We ran transition-state theory on optB88-vdW//r²SCAN+rVV10 on the reaction BuSH → SBu* + H* (by S-H scission, with the H going to the surface's O; BuSH = butanethiol) on Mo(110), with half a layer of O in threefold hollows (2×1) (1.12 nm² cell, gas at 10 Pa) (remark: r2SCAN+rVV10 missed its lab check on sticking probabilities; the product can fall back, so it assumes a further step that takes 1 s) and found that its base-10 logarithm of the per-site net rate in s⁻¹ at 150 °C, assuming no competing reactions is 2.2, its base-10 logarithm of the per-site net rate in s⁻¹ at 250 °C, assuming no competing reactions is 0.9, its base-10 logarithm of the per-site net rate in s⁻¹ at 350 °C, assuming no competing reactions is -1.4 and its base-10 logarithm of the per-site net rate in s⁻¹ at 450 °C, assuming no competing reactions is -3.1. We ran transition-state theory on rev-vdW-DF2//r²SCAN+rVV10 on the reaction Hacac → C5H7O2* + H* (by C-H scission; Hacac = acetylacetone (enol)) on bare W(110) slab (1.13 nm² surface unit cell, gas-phase pressure of 10 Pa) (remark: this method missed its lab check on sticking probabilities) and found that its base-10 logarithm of the per-site net rate in s⁻¹ at 150 °C, assuming no competing reactions is 4.4, its base-10 logarithm of the per-site net rate in s⁻¹ at 250 °C, assuming no competing reactions is 4.4, its base-10 logarithm of the per-site net rate in s⁻¹ at 350 °C, assuming no competing reactions is 4.3 and its base-10 logarithm of the per-site net rate in s⁻¹ at 450 °C, assuming no competing reactions is 4.3. When the reaction FC6H4NH2 → C6H5FN* + H* (by N-H scission, opening one of the surface's Si-N bonds) on amorphous Si$_3$N$_4$ film surface with NH$_2$ and NH site densities of 4.3 and 4.3 nm⁻², respectively (1.16 nm² surface unit cell, gas-phase pressure of 10 Pa) is calculated with transition-state theory on rev-vdW-DF2//r²SCAN+rVV10 (remark: this method missed its lab check on sticking probabilities; a lower path may exist; its edge-sharing tetrahedra may be unusually reactive; one patch of a glass that a learned potential made; the adsorbed and transition states count from slightly different forms of the surface; the product can fall back, so it assumes a further step that takes 1 s; the slab has a lower form), the base-10 logarithm of the per-site net rate in s⁻¹ at 150 °C, assuming no competing reactions is -9.3, the base-10 logarithm of the per-site net rate in s⁻¹ at 250 °C, assuming no competing reactions is -8.7, the base-10 logarithm of the per-site net rate in s⁻¹ at 350 °C, assuming no competing reactions is -9.5 and the base-10 logarithm of the per-site net rate in s⁻¹ at 450 °C, assuming no competing reactions is -10.1. We ran transition-state theory on r²SCAN+rVV10 on the reaction HfCp(NMe2)3 → Hf(C5H5)(NMe2)2* + NMe2* (HfCp(NMe2)3 = (cyclopentadienyl)tris(dimethylamido)hafnium) at a full inhibitor layer of acetic acid (bound by AcOH → C2H3O2* + ½ H2; 6.7 per nm²), less one molecule per cell, on bare Cu(111) slab (1.48 nm² surface unit cell, gas-phase pressure of 10 Pa) (remark: not checked against measurements; a product has no bond to the surface, and might desorb; a surface atom is drawn up, over an unknown barrier; from a constrained structure, not a true saddle; the inhibitors move aside, over an unknown barrier; the product can fall back, so it assumes a further step that takes 1 s; with estimated vibrations) and found that its base-10 logarithm of the per-site net rate in s⁻¹ at 150 °C, assuming no competing reactions is -19.8, its base-10 logarithm of the per-site net rate in s⁻¹ at 250 °C, assuming no competing reactions is -19.3 and its base-10 logarithm of the per-site net rate in s⁻¹ at 350 °C, assuming no competing reactions is -18.9. We ran transition-state theory on rev-vdW-DF2//r²SCAN+rVV10 on the reaction [C6H6N]* + WF6 → F* + [C6H6N]WF5 at a full inhibitor layer of aniline (bound by aniline + OH* → C6H6N* + H2O; 4.5 per nm²) on amorphous Al2O3 with 7.2 OH per nm² (1.11 nm² cell, gas at 10 Pa) (remark: not checked against measurements; from a constrained structure, not a true saddle; one patch of a glass that a learned potential made; the slab has a lower form; the top may be a constrained point on the way into the layer; with estimated vibrations) and found that its base-10 logarithm of the per-site net rate in s⁻¹ at 250 °C, assuming no competing reactions is -17.5, its base-10 logarithm of the per-site net rate in s⁻¹ at 400 °C, assuming no competing reactions is -13.8 and its base-10 logarithm of the per-site net rate in s⁻¹ at 550 °C, assuming no competing reactions is -11.3. We ran transition-state theory on optB88-vdW//r²SCAN+rVV10 on the reaction Hf(NEtMe)4 → HfC12H32N4(H)* (in which the surface's O-H bond parts, with what it took from the surface in brackets; Hf(NEtMe)4 = tetrakis(ethylmethylamido)hafnium) at a full inhibitor layer of acetic acid (bound by AcOH + OH* → C2H3O2* + H2O; 6.7 per nm²), less one molecule per cell, on amorphous HfO$_2$ with 6.7 OH/nm² (1.19 nm² surface unit cell, gas-phase pressure of 10 Pa) (remark: not checked against measurements; crowded by its periodic images; one patch of a glass that a learned potential made; the product can fall back, so it assumes a further step that takes 1 s; with estimated vibrations) and found that its base-10 logarithm of the per-site net rate in s⁻¹ at 150 °C, assuming no competing reactions is -3.7, its base-10 logarithm of the per-site net rate in s⁻¹ at 250 °C, assuming no competing reactions is -4.2 and its base-10 logarithm of the per-site net rate in s⁻¹ at 350 °C, assuming no competing reactions is -5.1. We ran transition-state theory on optB88-vdW//r²SCAN+rVV10 on the reaction HfCp2Cl2 → Hf(C5H5)2Cl* + Cl* (HfCp2Cl2 = dichlorobis(cyclopentadienyl)hafnium) at a full inhibitor layer of acetylacetone (enol) (bound by Hacac → C5H7O2* + ½ H2; 2.5 per nm²) on bare Ru(0001) slab (1.57 nm² surface unit cell, gas-phase pressure of 10 Pa) (remark: not checked against measurements; from a constrained structure, not a true saddle; other bonds change too; the inhibitors move aside, over an unknown barrier; the product can fall back, so it assumes a further step that takes 1 s; the top may be a constrained point on the way into the layer; with estimated vibrations) and found that its base-10 logarithm of the per-site net rate in s⁻¹ at 150 °C, assuming no competing reactions is -4.0, its base-10 logarithm of the per-site net rate in s⁻¹ at 250 °C, assuming no competing reactions is -6.0 and its base-10 logarithm of the per-site net rate in s⁻¹ at 350 °C, assuming no competing reactions is -7.3. We ran transition-state theory on optB88-vdW//r²SCAN+rVV10 on the reaction HfCp(OMe)3 → Hf(C5H5)(OMe)2* + OMe* (HfCp(OMe)3 = (cyclopentadienyl)trimethoxohafnium) on OH-terminated wz-CoO(0001), 5.7 bridge-bonded OH per nm², a model for cobalt's native oxide (1.40 nm² surface unit cell, gas-phase pressure of 10 Pa) (remark: r2SCAN+rVV10 missed its lab check on sticking probabilities; includes a rearrangement of the surface; other bonds change too; the product can fall back, so it assumes a further step that takes 1 s; the saddle may be that of another motion; this method nearly closes the oxide's gap; with estimated vibrations) and found that its base-10 logarithm of the per-site net rate in s⁻¹ at 150 °C, assuming no competing reactions is 0.0, its base-10 logarithm of the per-site net rate in s⁻¹ at 250 °C, assuming no competing reactions is 0.0, its base-10 logarithm of the per-site net rate in s⁻¹ at 350 °C, assuming no competing reactions is -2.4 and its base-10 logarithm of the per-site net rate in s⁻¹ at 450 °C, assuming no competing reactions is -4.7.